Computed values

[PBEsol] amorphous SiO₂ surface model (OH coverage = 4.1 nm⁻²), band of the O-H stretch of weakly hydrogen-bonded OH bonded to Si (2 modes per cell) at the reacting site before the step O-H* + O-HfCl3* → (O)2HfCl2* + HCl (earlier: HfCl4 binds at O-H and loses Cl as HCl), A_cell = 1.5 nm² (remark: one small patch, and a learned potential made the glass): mean length of the stretching bonds = 0.981 Å
[r²SCAN+rVV10] clean Si(001)-2×1, band of the As-H stretch of AsH2 bonded to Si (the higher in wavenumber of 2 such; one mode per cell) at the reacting site after the step AsH3(g) → AsH2* + H* (at the two atoms of one dimer (bare Si and bare Ge)), 2.4 nm² cell (remark: the product may have lower forms): mean length of the stretching bonds = 1.524 Å, Cartesian force constant between the bond's two atoms (along the bond) = 16.4 eV/Å²
[PBEsol] a-Si₃N₄ surface model with NH₂ and NH terminations (areal densities of 4.3 and 4.3 nm⁻², respectively), band of the antisymmetric N-H stretch of hydrogen-bonded NH2 bonded to Si (one mode per cell), A_cell = 1.2 nm² (remark: one small patch, and a learned potential made the glass): mean length of the stretching bonds = 1.019 Å